Task: estimate the LDA result for wurtzite aluminum nitride [#186] (+3% [11-20] uniaxial strain).
Answer: mh* (harmonic average over directions) 0.665 mₑ

Task: estimate the GGA-PBE result for villiaumite (sodium fluoride) (4.5 GPa).
Answer: mh* (harmonic average over directions) 2.278 mₑ

Measurements on SiC (F-43m) find a hole mass of 0.45 m_e (3C).
Q: What does revPBE+D3 give for 3C-SiC [F-43m]?
A: The mh* (harmonic average over directions) is 0.502 mₑ.

Task: estimate the r2SCAN+D3(BJ) result for SrGaSiH [P3m1] (+1% biaxial strain in the (0001) plane).
Answer: mh* (harmonic average over directions) 0.743 mₑ, strain energy per atom 1.759 meV/atom and mean in-plane stress σ∥ (positive = tensile) 1.746 GPa

Task: estimate the GFN1-xTB (tight binding) result for wurtzite germanium carbide.
Answer: mh* (harmonic average over directions) 0.581 mₑ

Q: What does GGA-PBEsol give for rock-salt MgS [Fm-3m] (at 10 GPa)?
A: The mh* (harmonic average over directions) is 0.485 mₑ, the GH is 71.82 GPa, the E_VRH is 179.1 GPa, the elastic stiffness constant C11 is 243.0 GPa and the elastic stiffness constant C12 is 55.45 GPa.

Task: estimate the LDA result for Sc₂GaN₃ [#164].
Answer: mh* (harmonic average over directions) 0.639 mₑ

Q: What does GGA-PBE give for cubic perovskite CsHgF₃ (remark: doubtful)?
A: The mh* (harmonic average over directions) is 0.805 mₑ.

Task: estimate the r²SCAN result for TiSiO₄ (titanium orthosilicate) [#216] (remark: doubtful).
Answer: mh* (harmonic average over directions) 1.651 mₑ

Task: estimate the r²SCAN result for BN [Fmm2] (at 1 GPa).
Answer: mh* (harmonic average over directions) 0.931 mₑ

Q: What does LDA give for MgZnSe₂ [#156]?
A: The mh* (harmonic average over directions) is 0.335 mₑ, the GH is 20.48 GPa, the E_VRH is 55.13 GPa, the elastic stiffness constant C11 is 89.02 GPa and the elastic stiffness constant C12 is 47.06 GPa.

Q: What does rSCAN give for TiNiGe [#216] (lattice fixed to that of TiPtGe)?
A: The mh* (harmonic average over directions) is 0.799 mₑ and the largest local spin magnetic moment μ_spin is 0.000 Bohr magnetons.

Q: What does GGA-PBE give for rutile SnO2 [P42/mnm] (+2.25% biaxial strain in the (001) plane, other dimensions held) (remark: doubtful: the gap is so narrow that the bands may be inverted)?
A: The mh* (harmonic average over directions) is 1.522 mₑ.

Q: What does GGA-PBE give for Na₇LiO₄ [#215] (remark: doubtful)?
A: The mh* (harmonic average over directions) is 1.401 mₑ.

Q: What does GFN1-xTB (tight binding) give for zinc-blende boron arsenide (+1.5% [111] uniaxial strain)?
A: The mh* (harmonic average over directions) is 0.203 mₑ, the strain energy per atom is 3.128 meV/atom and the uniaxial stress (tension positive) is 5.041 GPa.

Task: estimate the WC result for Na3As-type lithium phosphide (+1.5% (11-20) biaxial strain, out-of-plane dimension fixed).
Answer: mh* (harmonic average over directions) 0.600 mₑ